| formula | space group | case | method | remark | result |
|---|---|---|---|---|---|
| Hf2ZnN | R-3m | +2.4% biaxial strain in the (0001) plane, other dimensions held | GGA-PBEsol | doubtful | average v$_{F}$ 4.445 10⁵ m/s |
| alpha-Ta2C | P-3m1 | +1.2% shear strain between [11-20] and [1-100] | GGA-PBEsol | doubtful | average v$_{F}$ 4.043 10⁵ m/s |
| Ca2AgIn | P4/mmm | - | TPSS | doubtful | average v$_{F}$ 4.952 10⁵ m/s |
| tetragonal intermetallic In$_{2}$SnPb | I$\bar{4}$m2 | uniaxial strain ∥ [010]: -2% | GGA-PBEsol | doubtful | average v$_{F}$ 9.827 10⁵ m/s |
| tetragonal intermetallic Ni$_{2}$AuIn | P4/mmm | - | r²SCAN | doubtful | average v$_{F}$ 4.012 10⁵ m/s |
| tetragonal intermetallic MoNi$_{2}$Ga | P4/mmm | - | HSE | doubtful | average v$_{F}$ 5.306 10⁵ m/s |
| PdV | Pm-3m | - | vdW-DF2 | doubtful | average v$_{F}$ 3.027 10⁵ m/s; DOS spin polarization near E$_{F}$ 46.44 % |
| 1T-PdSe$_{2}$ | - | under 5 GPa | r²SCAN-L | doubtful | average v$_{F}$ 5.465 10⁵ m/s |
| tetragonal intermetallic PdAu$_{3}$ | I4/mmm | - | r²SCAN | doubtful | average v$_{F}$ 10.27 10⁵ m/s |
| L1₂-ordered Pt$_{3}$Ag | - | uniaxial strain ∥ [110]: -1% | GGA-PBEsol | - | average v$_{F}$ 4.324 10⁵ m/s; strain energy 0.972 meV per atom; uniaxial stress (tension positive) -2.151 GPa |
| monoclinic AlSbAs$_{2}$ | Cm | - | HSE | doubtful | average v$_{F}$ 11.73 10⁵ m/s |
| MoPt | P21/m | - | SCAN | doubtful | average v$_{F}$ 4.414 10⁵ m/s |
| beta-ZrSi | Cmcm | - | LAK | doubtful | average v$_{F}$ 5.061 10⁵ m/s |
| rhombohedral intermetallic LaCo | R$\bar{3}$m | - | r²SCAN | - | average v$_{F}$ 1.725 10⁵ m/s |
| tetragonal intermetallic ZrTaRu$_{2}$ | P4/mmm | - | GGA-PBEsol | doubtful | average v$_{F}$ 3.400 10⁵ m/s |
| cubic intermetallic Ca$_{2}$PdPt | Fm$\bar{3}$m | - | HSE | doubtful | average v$_{F}$ 6.987 10⁵ m/s |